Computed values

When Lu1 Na1 O2 (#141) is calculated with GGA-PBE, the energy of formation is -2.9 eV per atom.
We ran GGA-PBEsol on ordered Sc0.25Ga0.75N (#221) and found that its energy of formation is -0.6 eV per atom.
When Hf4 In5 Ta2 (#15) is calculated with SevenNet-0 (machine-learned potential), the energy of formation is 0.0 eV per atom.
We ran GGA-PBE on Ag2CuAl (I-4m2) (remark: doubtful: it includes the strain energy of another functional's geometry) and found that its energy of formation is 0.0 eV per atom.
We ran SevenNet-0 (machine-learned potential) on Al4 Ga1 In2 O12 Sc1 (#1) and found that its energy of formation is -2.6 eV per atom.
When Hf1 N4 Si2 (#6) is calculated with DFT-LDA (remark: doubtful: it includes the strain energy of another functional's geometry), the energy of formation is -1.3 eV per atom.
We ran PBEsol+D3(BJ) on Be3 Mg1 O4 (#8) (remark: doubtful: it includes the strain energy of another functional's geometry) and found that its energy of formation is -2.7 eV per atom.
We ran revPBE+D3(BJ) on Bi2 Ca1 (#63) (remark: doubtful: it includes the strain energy of another functional's geometry) and found that its energy of formation is -0.6 eV per atom.
When Zn6As3BrCl2 (P31m) is calculated with GGA-PBEsol, the energy of formation is -0.4 eV per atom.
We ran AM05 on Ni1 Pd3 Pt4 Si8 (#6) (remark: doubtful: it includes the strain energy of another functional's geometry) and found that its energy of formation is -0.7 eV per atom.
When Ta2NbSi6 (C222) is calculated with rev-vdW-DF2 (remark: doubtful: it includes the strain energy of another functional's geometry), the energy of formation is -0.5 eV per atom.
We ran PET-OMat-S (machine-learned potential) on Be1 Se2 Zn1 (#156) and found that its energy of formation is -0.7 eV per atom.